First-principles data

r²SCAN+rVV10 gives the (100) surface plane of La4O (Pm-3m) a surface energy of 0.82 J/m².

DFT-r2SCAN gives Mo4Nb2O17 (P-1) a density of 4.35 g/cm³, an energy above competing phases of 8 meV/atom and a cohesive energy of 5.95 eV/atom.